Computed values

* tetragonal barium palladium indium germanide BaPdIn2Ge (I4mm, No. 107): DFT-r2SCAN mean Bader effective charge QB of Ba 1.26 e, mean Bader effective charge QB of Pd -0.89 e, mean Bader effective charge QB of In 0.19 e, mean Bader effective charge QB of Ge -0.75 e
* CaNi2P4 (Fddd): DFT-r2SCAN D(EF) 0.34 per eV per atom
* Rh2Pd2SbAs (P4mm): DFT-r2SCAN (remark: elastically unstable) theoretical density 10.3 g/cm³
* tetragonal Co-Pd-Ag compound CoPd2Ag (P4/mmm, No. 123): DFT-r2SCAN optical reflectivity R at 450 nm 61 %, optical reflectivity R at 550 nm 67 %, optical reflectivity R at 633 nm 71 %, optical reflectivity R at 650 nm 71 %
* BaCuScTe2Se (Cmcm): DFT-HSE06 calculated Eg 1.01 eV
* triclinic C8H22MnSi2 (P-1, No. 2): r2SCAN+rVV10 C24 -0.7 GPa, C25 -1.0 GPa, C26 -0.1 GPa, C34 -1.6 GPa, C35 0.7 GPa, C36 -0.3 GPa
* CrFeRh4Ga2 (P4/mmm): DFT-r2SCAN orbital-resolved DOS at EF for Cr 3d (eV⁻¹ per Cr atom) 0.86, orbital-resolved DOS at EF for Fe 3d (eV⁻¹ per Fe atom) 0.040, orbital-resolved DOS at EF for Rh 4d (eV⁻¹ per Rh atom) 0.20, orbital-resolved DOS at EF for Ga 4s (eV⁻¹ per Ga atom) 0.006, orbital-resolved DOS at EF for Ga 4p (eV⁻¹ per Ga atom) 0.078
* Na3WH8 (I-42m): DFT-r2SCAN W–H nearest-neighbor distance 1.75 Å, Na–H nearest-neighbor distance 2.25 Å
* rhombohedral ordered ScTe0.5S0.5 (R3m, No. 160): DFT-r2SCAN 3d-projected electron count per Sc site in the occupied bands 2.0, occupied Sc 3d band centre relative to EF -3.05 eV, 5s-projected electron count per Te site in the occupied bands 1.7, occupied Te 5s band centre relative to EF -12.49 eV, 5p-projected electron count per Te site in the occupied bands 4.6, occupied Te 5p band centre relative to EF -4.08 eV
* monoclinic manganese nickel arsenide MnNiAs4 (P2/m, No. 10): DFT-r2SCAN average Bader volume of Mn 11.2 Å³, average Bader volume of Ni 11.6 Å³, average Bader volume of As 20.1 Å³
* La2RuC4 (Ibam): DFT-r2SCAN minimum C–C interatomic distance 1.36 Å, Ru–C nearest-neighbor distance 2.05 Å, La–C nearest-neighbor distance 2.58 Å
* Mg2SeS (R-3m): DFT-HSE06 calculated Eg 2.89 eV
* monoclinic Ba-Ni-Zn compound BaNiZn11 (C2/m, No. 12): DFT-r2SCAN mean Bader effective charge QB of Ba 1.09 e, mean Bader effective charge QB of Ni -0.38 e, mean Bader effective charge QB of Zn -0.06 e
* MoPt2-type VPt2 (Immm, No. 71): DFT-r2SCAN C11 469 GPa, C12 151 GPa, C13 98.9 GPa, C22 352 GPa, C23 225 GPa, C33 391 GPa
* rhombohedral Ba2NdSbO6 (R-3, No. 148): DFT-HSE06 (remark: 4f levels left out) calculated minimum direct energy gap 5.81 eV, calculated Eg (with SOC) 5.73 eV, calculated Eg^dir (with SOC) 5.81 eV
* orthorhombic thallium silver niobium sulfide Tl2AgNbS4 (Fddd, No. 70): DFT-HSE06 calculated Eg 2.60 eV